Calculated properties

Formula, Space group, Case, Method, Result
ordered Mg0.25Zn0.75S, Amm2, -, SevenNet-0 (machine-learned potential), cell volume per atom 20.9 Å3/atom
Pb2ScNbO6, P4/mmm, -, r2SCAN, density 8.008 g/cm3; mean distance to the closest neighbouring atom 2.143 angstrom; lattice parameter along the a axis 4.058 angstrom; unit-cell edge length c 8.165 angstrom; average distance from the Sc site to its 6 nearest neighbors 2.062 angstrom
TaTiFe4, F-43m, -, LDA, D(E) averaged from about 0.2 eV below to about 0.2 eV above E_F 1.528 states/eV per atom; DOS spin polarization near E_F -18.12 %; largest single-site spin moment (m_max) 1.452 μ_B
LiYRhAs, F-43m, at the lattice parameters of LiYRhSb, r2SCAN, mean distance to the closest neighbouring atom 2.867 angstrom; average distance from the As site to its 8 nearest neighbors 2.867 angstrom
Hf2TaN, Cmmm, -, r²SCAN+SOC, ΔH_f -0.85 eV per atom
MgNb2Ni3, P4/mmm, -1.6% biaxial strain in the (001) plane, HSEsol, calculated VBM–CBM gap 0.00 eV
SrPt3Tl2, P6/mmm, -, rSCAN, cell volume per atom 21.8 Å3/atom
ScSnSbTe4, R3m, "+2% strain along [0001], no Poisson relaxation", SCAN+rVV10, calculated minimum direct band gap 0.490 eV